aluminum chloride [C2/m, No. 12], neutral Cl-site vacancy (site 1 of 2), in-plane strain: -1.5% biaxial, plane: (001), cell size: 32 atoms, μ_Al at the Al-rich limit; MACE-MPA-0+D3(BJ) (machine-learned potential); formation energy E<sub>f</sub>: 0.28 eV
Li<sub>2</sub>FeCoO<sub>4</sub> [R-3m, No. 166], Mg substituting for Li, site fraction 1/8; DFT (PBEsol) (remark: doubtful); substitution energy E<sub>sub</sub>: -0.26 eV